| formula | space group | system | method | remark | result |
|---|---|---|---|---|---|
| TiTaAl2 | Cmmm | Hf substituting for Ta, 1 in 9 | DFT (PBEsol) | - | a-axis length 5.614 Å; unit cell dimension b 8.172 Å; c lattice constant 2.816 Å; average distance from the dopant site to its 12 nearest neighbors 2.866 Å; relative change in volume per atom 0.714 % |
| CN$_4$Nb$_3$Ta$_2$ | I4/mmm, tetragonal | - | DFT (PBEsol) | - | stiffness matrix element C44 100.4 GPa |
| Cu$_2$FN | P-4m2, tetragonal | - | DFT (PBE) | - | a-axis length 2.941 Å; c lattice constant 5.602 Å |
| ClGe$_2$PZr$_2$ | P4mm, tetragonal | N replacing P (N$_{P}$), 1 in 4 | DFT (PBE) | doubtful | density of states N(E) averaged over approximately E$_F$ ± 0.4 eV 0.240 states/eV per atom |